Computed values

We ran CCSD(T)//ωB97X-D3(BJ) on the gas-phase reaction e + SeH(SH) → SH⁺ + SeH + 2e (remark: not checked against measurements) and found that its thermochemical threshold E$_{th}$(0 K) is 12.64 eV. When an O atom (bonded to 1 Ga and 3 Zn; 3.43 Å from the defect) at an O vacancy holding one H (charge -1; as H on metal; the missing O was bonded to 4 Zn; nearest metals Zn at 1.5 Å, Zn at 1.7 Å, In at 2.1 Å, Zn at 2.7 Å and Zn at 3.3 Å) in a-In–Ga–Zn–O with cation ratio In:Ga:Zn = 1:1:4 is calculated with r²SCAN (remark: such values missed their lab check; a learned potential made the glass; it may ionize in a larger cell; metals trap two of the electrons, and in HSE06 such forms are almost never as stable as charge +1), the ¹⁷O quadrupolar coupling constant C_Q is -2.21 MHz and the η$_{Q}$ is 0.56. When the bcc W(110) / 1 atomic plane of bcc Mo(110) / bcc W(110) junction (from bottom to top, strain no more than 0.4%, close-packed rows aligned) is calculated with LAK + Landauer transport (remark: the same calculation in r2SCAN missed its lab check on sharp joins of pure metals; an idealized interface), the area-specific resistance is 0.124 fΩ m², the electron reflection coefficient R (mean) is 8.04 % and the areal Landauer conductance is 0.6472 ×10¹⁵ S/m². We ran DD-PBE0 on HSE06 geometries on the H-Si pair (H$_{i}$–Si$_{C}$) in 4H-carborundum [P6$_{3}$mc] (4H polytype, charge 0, spin 1/2, on the hexagonal site of C, about Cs symmetry, nucleus: Si with 4 C at 1.87 to 1.89 Å, 6.48 Å from the atom with the most spin) (remark: this charge is never the stable one) and found that its site spin magnetisation (Voronoi-cell integration) is 0.013 electrons. We ran r²SCAN on a Zn atom (bonded to 4 O; 3.17 Å from the defect) at interstitial H (charge -1; as H on metal; nearest metals Zn at 1.6 Å, In at 2.1 Å, Zn at 2.6 Å, Zn at 3.2 Å and Zn at 3.2 Å) in amorphous In-Zn-O with In:Zn = 1:5 (remark: not checked against measurements; a learned potential made the glass; usually not the lowest form at this charge; without the cell's charged background, about 0.2 eV higher per unit of positive charge; with the core hole its sign may differ) and found that its initial-state Zn 1s core-level shift (CLS) from the mean Zn binding energy in the defect-free film is 0.32 eV and its initial-state Zn 1s core-level binding energy shift relative to the same atom in the defect-free structure is -0.13 eV. We ran LAK on r2SCAN geometries on an O atom (bonded to 1 In and 3 Zn; 3.68 Å from the defect) at an O vacancy (charge +2; the missing O was bonded to 1 In, 1 Ga and 2 Zn; nearest metals Zn at 1.8 Å, In at 2.3 Å, Zn at 2.5 Å, Zn at 3.0 Å and Ga at 3.1 Å) in amorphous In-Ga-Zn oxide (In:Ga:Zn = 1:1:2) (remark: such values missed their lab check; a learned potential made the glass; includes a lasting rearrangement of the glass) and found that its ¹⁷O quadrupolar coupling constant C_Q is 2.13 MHz. We ran scalar-relativistic r2SCAN on the Si–Tc pair (neutral atoms, isolated) (technetium projectile, silicon target at rest, energies in the laboratory system, classical scattering by the repulsive branch of the lowest state identified) (remark: not checked against measurements) and found that its nuclear stopping cross section per target atom at a projectile energy of 449 eV is 571 eV Å², its nuclear stopping cross section per target atom at a projectile energy of 1346 eV is 1050 eV Å², its nuclear stopping cross section per target atom at a projectile energy of 4486 eV is 1720 eV Å² and its nuclear stopping cross section per target atom at a projectile energy of 13458 eV is 2480 eV Å². We ran a collision-limit estimate on ωB97M(2)//PBE0-D3(BJ) on the gas-phase reaction LaCp2(iBu) → LaCp2 + iBu (remark: not checked against measurements) and found that its maximum possible log10 k∞ at 200 °C, k∞ in s⁻¹ is -10.2, its maximum possible log10 k∞ at 300 °C, k∞ in s⁻¹ is -5.0 and its maximum possible log10 k∞ at 400 °C, k∞ in s⁻¹ is -1.4. When a Cl atom (bonded to In, and to Ru of the surface; one of 2 alike) of intact adsorbed InCl3 on Ru(0001)-p(2×2)-O (θ = 1/4, hcp sites) (coverage 0.99 × 10¹⁴ cm⁻²) is calculated with r2SCAN+rVV10 (remark: partly dissociated, with a bond stretched by over 18%; at best metastable, as a reacted form is lower), the chlorine–indium bond length is 2.80 Å, the adsorbate–substrate bond distance d(Cl–Ru) is 2.39 Å and the z coordinate relative to the highest non-hydrogen atom of the slab without adsorbate is 1.2 Å. When the surface reaction between MoO$_{2}$Cl$_{2}$* and BH$_{2}$* giving MoO$_{2}$Cl* and BH$_{2}$Cl* on molybdenum (111) is calculated with r2SCAN+rVV10//rev-vdW-DF2 (remark: the same calculation in rev-vdW-DF2 missed its lab check; the saddle has no imaginary mode on a rigid slab; the barrier may be too low, as DFT didn't follow the whole path; the saddle is mainly another motion than the bond's breaking), the reaction barrier referenced to the separately adsorbed reactants is 1.76 eV. When the reaction Hf(NMe2)4 → Hf(NMe2)3* + NMe2* (dissociative adsorption) on bare Ir(111) (1.02 nm² cell) is calculated with r2SCAN+rVV10, the zero-point energy correction to the adsorption energy before reaction is 0.02 eV and the zero-point vibrational contribution to the energy of reaction, with the separated reactants as the zero of energy and the product as the final state is -0.03 eV. We ran PBE0-D3(BJ) on the gas-phase reaction W(CO)5(PMe3) → W(CO)4(PMe3) + CO (remark: this method missed its lab check) and found that its bond dissociation energy at 298 K (as an enthalpy) is 205.4 kJ/mol and its entropy change of the reaction at 298 K and 1 bar is 154 J/(mol K). When electron-impact dissociative attachment of SiFBr$_{2}$I gas forming SiBr$_{2}$I and F⁻ is calculated with PBE0-D3(BJ)//ωB97X-D3(BJ) (remark: not checked against measurements), the thermochemical threshold E$_{th}$(0 K) is 2.81 eV. When the gas-phase reaction SnCl3(OiPr) → SnHCl3 + Me2CO is calculated with CCSD(T)//PBE0-D3(BJ) (remark: not checked against measurements), the enthalpy of activation at 298 K (one step) is 193.0 kJ/mol. We ran one-shot HSE06 on r2SCAN+rVV10 orbitals and geometries on a vacuum-separated HfO$_{2}$ (111) slab containing 8 cation planes and constructed from the non-centrosymmetric orthorhombic structure (space group Pca2_1) (bulk polarization along c, pristine surfaces) (remark: not checked against measurements) and found that its ΔE$_{bulk}$ of the parent phase relative to the m-phase (P21/c) is 71.9 meV per cation. We ran PBEsol ΔSCF on r2SCAN+rVV10 geometries on an O atom (in a molecule with no bond to the surface; bonded to C) of intact adsorbed CF3COOH on amorphous SiO2 with 4.1 Si-CH3 per nm² (coverage 0.69 per nm²) (remark: its lab check passed, but had no case like this; one small patch, and a learned potential made the glass) and found that its O 1s XPS binding energy referred to the vacuum level of the surface before adsorption and calibrated to a single measured peak is 537.71 eV and its ΔE$_{B}$(O 1s) relative to the substrate line is 0.40 eV. When the Rh(111) slab with a single Ge-for-Rh substitution at 4.3 Å depth is calculated with BEEF-vdW on rescaled rev-vdW-DF2 geometries (remark: the same calculation in rev-vdW-DF2 missed its lab check on pure metals), the substitution energy E$_{sub}$ (Ge on the Rh site, elemental solid reference states) is -0.62 eV. We ran r2SCAN+rVV10 on the band of the Si-H stretch of SiH bonded to three Si (3 modes per cell) at the reacting site before the step Cl* + H* → HCl(g) (at two bonded surface atoms (Si-Cl and Si-H)) on Si(110) surface with all other sites capped by H (A$_{cell}$ = 1.3 nm²) and found that its ω$_{harm}$ (intensity-weighted mean) is 2165 cm⁻¹, its anharmonic vibrational frequency in the Morse approximation is 2086 cm⁻¹ and its harmonic frequency ω of the deuterated analog (D for H) is 1557 cm⁻¹. When the reaction of HF with SiH(SiH$_{3}$)$_{2}$–GeH$_{3}$ (model compound for SiGe) that cleaves the Si–Ge linkage in aqueous solution (with 3 extra explicit water molecules and 1 M etchant, via an associative route) is calculated with ωB97M-V/SMD//B3LYP-D4 (remark: this method missed its lab check), the E$_{el}$(reactant complex) − E$_{el}$(separated reactants) is -21.6 kJ/mol, the relative electronic energy of TS1 (Si–F formation and 2 H transfers, separated reactants taken as zero) is 33.3 kJ/mol, the electronic energy of intermediate 1 (adduct) referenced to the infinitely separated reactants is 30.5 kJ/mol, the INT2 electronic energy relative to infinitely separated reactants (bond broken, new substituent on the central atom) is 56.2 kJ/mol, the ΔE(TS3, H transfer) relative to isolated reactants is 68.2 kJ/mol and the ΔE$_{elec}$ of the product complex vs. separated reactants is -65.8 kJ/mol. When Sb incorporated on the In sublattice in cubic Al1 As4 In3 [P$\bar{4}$3m] (alloy with ordered site occupancies) is calculated with r2SCAN+rVV10, the number of unpaired electrons in the +2 charge state is 0.0, the number of unpaired electrons in the +1 charge state is 1, the number of unpaired electrons in the 0 charge state is 0.0 and the local magnetic moment on the Sb atom in charge state +1, within its PAW sphere is 0.08 μB. When wurtzite-type Al$_{0.75}$Sc$_{0.25}$N with lanthanum substituted on 8.33% of the cation sites ((0001)-oriented film at +3% biaxial strain, single Al$_{32}$Sc$_{12}$La$_{4}$N$_{48}$ special quasirandom structure, monodomain) is calculated with DFT-LDA (remark: not checked against measurements), the piezoelectric coefficient e$_{33}$ is 3.57 C/m², the piezoelectric coefficient e$_{31}$ is -0.75 C/m², the piezoelectric coefficient e$_{15}$ is -0.28 C/m² and the effective e$_{31}$ of a clamped film is -3.62 C/m². We ran rev-vdW-DF2 on r2SCAN+rVV10 geometries on the reaction Si-H + NH3 → Si-NH2 + H2 of one molecule with one Si-H bond in hydrogenated amorphous silicon carbonitride (SiCN:H) with 39% H (modelled as Si36N22C28H54) (at one 1.49 Å bond picked as typical, with the attacked Si bonded to 1 H and 3 C, and the leaving H to 1 Si) (remark: barely checked against measurements; the glass is a bond-switching model; probably about 0.2 eV too low, to judge by coupled cluster on molecules) and found that its reaction barrier measured from the free molecule and the empty glass is 1.64 eV and its activation energy relative to the molecule's lowest-energy state next to the bond is 1.64 eV. We ran rev-vdW-DF2 on r2SCAN+rVV10 geometries on a lone titanium (Ti) atom on free-standing pristine monolayer 1H-MoS$_{2}$, lattice stretched 4% in both in-plane directions (remark: the same calculation in r2SCAN+rVV10 missed its lab check; may not be converged) and found that its E$_{bind}$ at the most favourable binding site, free-atom reference, positive when bound is 2.91 eV and its relative energy of the permeation transition state (reference: isolated atom) is -2.32 eV. When an O atom (bonded to 4 In at 2.09 to 2.34 Å) in amorphous In2O3 (defect-free, quenched sample 1) is calculated with r2SCAN with semicore states (remark: such values missed their lab check; a learned potential made the glass), the ¹⁷O quadrupolar coupling constant C_Q is 1.64 MHz. We ran ωB97M-V//ωB97X-D3(BJ) on the gas-phase dissociative ionization e⁻ + Si(O)MeCl → Si(O)Me⁺ + Cl + 2 e⁻ (remark: not checked against measurements) and found that its thermochemical threshold E$_{th}$(0 K) is 12.70 eV. We ran scalar-relativistic MP2 on the Nb–Lu pair (neutral atoms, isolated) (lowest-lying state found, measured from the free-atom dissociation limit) (remark: not checked against measurements) and found that its interaction energy at a separation of 1.2 Å is 77.29 eV, its interaction energy at a separation of 1.3 Å is 47.60 eV, its interaction energy at a separation of 1.4 Å is 28.67 eV and its interaction energy at a separation of 2 Å is -1.290 eV. When an O atom (neighbours Zn at 1.94 Å (which has 4 O), Ga at 1.96 Å (5 O), Zn at 2.03 Å (6 O), Zn at 2.07 Å (5 O)) in a-In–Ga–Zn–O with cation ratio In:Ga:Zn = 2:1:2 (defect-free, melt-quenched sample 3) is calculated with HSE06 ΔSCF on r2SCAN geometries (remark: not checked against measurements; a learned potential made the glass), the ΔE$_{B}$(O 1s) with respect to the pristine-film O average is -0.19 eV. We ran B3LYP-D4/C-PCM with 12 explicit outer waters on aqueous [Bi(OH)4]⁻ (seesaw, singlet) and found that its Bi–O(H) bond length (avg.) is 2.249 Å, its average number of solute–outer water hydrogen bonds with the solute as donor is 3 and its mean number of hydrogen bonds donated to the solute by outer-shell water molecules is 6.5. When a free-standing (100) film of 8 cation layers cut from anatase (I41/amd) TiO2 (2×1 cell, with 7 HF taken up on each face per 72 Å² cell) is calculated with one-shot HSE06 on r2SCAN+rVV10 orbitals and geometries (remark: not checked against measurements; these methods wrongly put other TiO2 phases below rutile), the total energy minus the energies of bulk rutile (P42/mnm) and isolated HF at 0 K is -336.3 meV per cation and the relative energy of the corresponding bulk phase (bulk rutile, P42/mnm, taken as zero) is -90.5 meV per cation. We ran GGA-PBEsol on randomly placed interstitial N atoms in W [Im-3m] (3.0 per 100 lattice sites) and found that its theoretical density is 19.4 g/cm^3 and its relative volume difference from the pristine crystal with the same number of sites (uncertain by 0.5 percentage points or more) is 1.5 %. We ran optB88-vdW on rev-vdW-DF2 geometries on an ordered monolayer of the carboxylic acid C3H6O2 (R-COOH → RCOO* + ½ H2, R = ethyl) on bare Co(0001) surface (3.81 × 10¹⁴ molecules/cm², 1 per cell) (remark: not checked against measurements; uncertain by about 0.2 μB) and found that its coating-induced spin moment change of the ferromagnetic slab is -0.1 μB per molecule. We ran transition-state theory on ωB97M-V//r2SCAN+rVV10 (no better than guessing on published processes) on the initial uptake of Hf(NO3)4 with no inhibitor on a-MoO$_{3}$ vs. a-SiO$_{2}$ substrate pair (the former modeling Mo native oxide with 4.1 OH/nm², the latter with 4.1 OH/nm²) (gas-phase precursor at a pressure of 10 Pa) (remark: r2SCAN+rVV10 missed its lab check on sticking probabilities; first steps on ideal surfaces, not a film's selectivity; one patch of a glass that a learned potential made; the limits are for a further step that takes 1 s or no time; the slab has a lower form; this approach missed its lab check on selectivity) and found that its lower limit of log10(uptake rate on oxidized Mo / uptake rate on SiO$_{2}$) at 150 °C is -2.3 and its upper end of the estimated range of log10 of the oxidized Mo to SiO$_{2}$ uptake rate ratio at 150 °C is -1.2.